DFT results

compound & space group & case & theory & result \\
\hline
Ga2HgTeSe3 & P1 & - & r²SCAN+rVV10 & field gradient Vzz (Hg) -6.57 ×10²¹ V/m²; field gradient's asymmetry (Hg) 0.53; quadrupole coupling size (Hg) 61.5 MHz; highest NQR line (Hg) 32.2 MHz \\
AuPd2Y & P4/mmm & - & DFT (r2SCAN) & field gradient Vzz (Au) -14.8 ×10²¹ V/m²; field gradient's asymmetry (Au) 0.00; quadrupole coupling size (Au) 196 MHz; highest NQR line (Au) 97.9 MHz \\
IrSr2O5 & Pnma & - & DFT (r2SCAN) & field gradient Vzz (Ir) -16.4 ×10²¹ V/m²; field gradient's asymmetry (Ir) 0.15; quadrupole coupling size (Ir) 324 MHz; highest NQR line (Ir) 162 MHz \\
YPdPtAg & Pmmm & - & DFT (r2SCAN) & field gradient Vzz (Pt) -20.2 ×10²¹ V/m²; field gradient's asymmetry (Pt) 0.36 \\
SrPd2AuGe & P4/nmm & - & DFT (r2SCAN) & field gradient Vzz (Au) -24.6 ×10²¹ V/m²; field gradient's asymmetry (Au) 0.00; quadrupole coupling size (Au) 326 MHz; highest NQR line (Au) 163 MHz \\
Au3Pd2Am & P6/mmm & - & DFT (r2SCAN) & field gradient Vzz (Au) -23.7 ×10²¹ V/m²; field gradient's asymmetry (Au) 0.93 \\
La5Ru & C2/m & 99Ru Mössbauer spectrum & DFT (r2SCAN) & field gradient Vzz (Ru) -17.6 ×10²¹ V/m²; field gradient's asymmetry (Ru) 0.18 \\
IrInScO6 & P-31c & - & DFT (r2SCAN) & field gradient Vzz (Ir) 1.16 ×10²¹ V/m²; field gradient's asymmetry (Ir) 0.16; quadrupole coupling size (Ir) 22.9 MHz; highest NQR line (Ir) 11.5 MHz \\
BiPtLa3 & Cmcm & - & r²SCAN+rVV10 & field gradient Vzz (Pt) 35.3 ×10²¹ V/m²; field gradient's asymmetry (Pt) 0.01; field gradient's asymmetry (Bi) 0.43 \\
GaIr2Y5 & I4/mcm & - & DFT (r2SCAN) & field gradient Vzz (Ir) -17.7 ×10²¹ V/m²; field gradient's asymmetry (Ir) 0.16; quadrupole coupling size (Ir) 349 MHz; highest NQR line (Ir) 175 MHz \\
IrRuNb2 & P4/mmm & - & DFT (r2SCAN) & field gradient Vzz (Ir) 10.3 ×10²¹ V/m²; field gradient's asymmetry (Ir) 0.00; quadrupole coupling size (Ir) 202 MHz; highest NQR line (Ir) 101 MHz \\
IrCoSi & P4/nmm & - & DFT (r2SCAN) & field gradient Vzz (Ir) -16.5 ×10²¹ V/m²; field gradient's asymmetry (Ir) 0.00 \\